Computed values

freestanding HfO2 membrane with (011) faces and 8 cation layers, derived from the polar oIII polymorph (Pca2_1), polar along c, each face carrying 1 NH3 per 37 Å² surface cell by r2SCAN on r2SCAN+rVV10 geometries (remark: not checked against measurements; it may have no barrier to the lower form; sensitive to the arrangement of H; only metastable) → ΔE_vac (P+ surface minus P− surface) -2.41 eV
freestanding ZrO2 membrane with (101) faces and 6 cation layers, derived from the polar oIII polymorph (Pca2_1), polar axis along c, clean surfaces by PBEsol on r2SCAN+rVV10 geometries (remark: not checked against measurements; it may have no barrier to the lower form; only metastable) → ΔE_vac (P+ surface minus P− surface) -1.37 eV
freestanding Hf0.5Zr0.5O2 membrane with (101) faces and 8 cation layers, derived from the polar oIII polymorph (Pca2_1), polarization along the c axis, alternating Hf/Zr layers, per 37 Å² surface cell: 2 adsorbed H2O per side, 1 H⁺ moved from the positive to the negative side by PBEsol on r2SCAN+rVV10 geometries (remark: not checked against measurements; sensitive to the arrangement of H) → ΔE_vac (P+ surface minus P− surface) 1.16 eV